Computed values

1. BaSc2Te4 in Cmcm: r²SCAN+rVV10 Sc–Te nearest-neighbor distance 2.84 angstrom, Ba–Te nearest-neighbor distance 3.39 angstrom
2. BaZnSbI in R-3m: r²SCAN+rVV10 ΔE_f -1.10 eV atom⁻¹
3. Bi₃Pt₂Sn in Pm, #6: r²SCAN+rVV10 density of states at the Fermi energy including spin-orbit interaction 0.27 per eV per atom
4. C8H13NO6 in P21: r²SCAN+rVV10 linear pressure coefficient of E_g -76.4 meV/GPa, computed volumetric deformation potential of the energy gap 1.23 eV, computed a_V (lowest direct gap) 1.21 eV, modulus of hydrostatic compression 16.1 GPa
5. Ca₂H₅Rh in I4mm, #107: DFT-r2SCAN Rh–H nearest-neighbor distance 1.66 angstrom, Ca–H nearest-neighbor distance 2.52 angstrom
6. AgCdCl₅Cs₂ in Cmc2₁, #36: r²SCAN+rVV10 Bader volume averaged over Cs sites 36.4 Å^3, Bader volume averaged over Ag sites 24.9 Å^3, Bader volume averaged over Cd sites 16.6 Å^3, Bader volume averaged over Cl sites 31.9 Å^3
7. Ga₂LaPd₄Y in P6̄m2, #187: DFT-r2SCAN volume 19.6 Å3/atom
8. Hg2NpBr4 in P-1: r²SCAN+U mean Bader effective charge Q_B of Hg 0.29 e, mean Bader effective charge Q_B of Np 2.00 e, mean Bader effective charge Q_B of Br -0.64 e
9. Ag₂SrZn₂ in I4/mmm, #139: DFT-r2SCAN (remark: metallic, and in good metals electrons carry most of the heat) B/G 4.26, longitudinal acoustic velocity 3.37 km s⁻¹, shear sound velocity 1.43 km s⁻¹, mean acoustic wave velocity 1.61 km s⁻¹, Debye temperature 172 K, theoretical minimum κ_L 0.45 W m⁻¹ K⁻¹
10. Sr4Ca3MnO8 in R-3m: r²SCAN+U shifted to the HSE06 gap direct optical absorption onset E_onset at 1 μm⁻¹ 4.98 eV, computed blueshift of the absorption onset from the bandgap 0.92 eV, direct optical absorption onset E_onset at 10 μm⁻¹ 5.35 eV, 589 nm absorption coefficient due to k-conserving transitions 0.00 per μm, photovoltaic efficiency limit of a 0.5 μm film from direct optical transitions 0.0 %
11. D019 yttrium trialuminide in P6₃/mmc, #194: DFT-r2SCAN Re(ε) at 633 nm 6.1, ε_2 at 633 nm 29
12. Cl₆CoCuK₂ in P1̄, #2: r²SCAN+U mean Bader effective charge Q_B of K 0.88 e, mean Bader effective charge Q_B of Cu 1.01 e, mean Bader effective charge Q_B of Co 1.28 e, mean Bader effective charge Q_B of Cl -0.67 e
13. Cr₃MgO₁₂Y₄ in P1̄, #2: r²SCAN+U stiffness matrix element C44 124 GPa, stiffness matrix element C55 95.5 GPa, stiffness matrix element C66 109 GPa, stiffness matrix element C14 1.3 GPa, stiffness matrix element C15 4.9 GPa, stiffness matrix element C16 4.3 GPa
14. Rb2Si3B2O10 in Fdd2: DFT-r2SCAN electron DOS mass m_de 0.49 m_e, N_C (300 K) 8.6e+18 cm^-3, energy difference between the first and second conduction bands 1.56 eV, hole effective mass 11 m_e, density of states effective mass of holes 6.9 m_e, effective DOS N_v (T = 300 K) 4.5e+20 cm^-3
15. Cr₄ScZr in I4̄m2, #119: DFT-r2SCAN maximum integrated spin magnetization within an atomic sphere 2.92 Bohr magnetons, mean spin-splitting energy over the uppermost 1 eV of the occupied bands 0.163 eV, average spin splitting within 1 eV above the conduction band minimum 0.21 eV, maximal spin polarization P of the charge current 13 %
16. AuPtSb₂Sr in P2₁/m, #11: DFT-r2SCAN CIE L* 72, CIE 1976 a* coordinate 2, b* coordinate in CIELAB colour space 1, colour coordinate C* (CIELAB) 2